* Co(0001) on SnO2-ended BaSnO3(001) (cubic perovskite structure): r²SCAN+rVV10 (remark: this method failed a lab check: a work of adhesion's change between two substrates) ideal work of separation 1.88 J m-2, interfacial work of adhesion (bounded above by 2γ of the metal) 1.88 J m-2, contact angle θ 105 °
* Au(111)/HfO₂(1̄11) (baddeleyite structure) interface: r²SCAN+rVV10 (remark: this method failed a lab check: a work of adhesion's change between two substrates) ideal work of separation 0.770 J m-2, interfacial work of adhesion (bounded above by 2γ of the metal) 0.774 J m-2, contact angle θ 112 °
* I4/mmm Gd₂BiO₂(001)/Pm3̄m ScAl₃(100) stack, lattice match 2: r²SCAN+rVV10 ideal work of separation 2.29 J m-2, closest atomic contact across the interface 3.08 Å, work function difference (Gd₂BiO₂ minus ScAl₃) -0.356 eV
* Fm3̄m PbF₂(110)/P4₂/mnm TiO₂(110) stack: r²SCAN+rVV10 ideal work of separation 0.808 J m-2, closest atomic contact across the interface 1.91 Å, interface dipole -1.76 eV
* Fd3̄m HfW₂(110)/Fm3̄m CoSi₂(110) stack: r²SCAN+rVV10 ideal work of separation 5.40 J m-2, closest atomic contact across the interface 2.46 Å, work function difference (HfW₂ minus CoSi₂) -0.849 eV
* I4̄2d ZnCN₂(100)/R3̄m RbSmO₂(101̄1) stack: r²SCAN+rVV10 ideal work of separation 0.988 J m-2, closest atomic contact across the interface 1.90 Å, interface dipole 2.61 eV
* F4̄3m InSb(100)/P4mm BaTiO₃(100) stack, lattice match 2: r²SCAN+rVV10 ideal work of separation 0.679 J m-2, closest atomic contact across the interface 2.28 Å, interface dipole 0.292 eV
* P-3m1 SrZn2As2(0001) on F-43m GaAs(111)B, fit 2: r²SCAN+rVV10 ideal work of separation 1.44 J m-2, closest atomic contact across the interface 2.44 Å, interface dipole 0.330 eV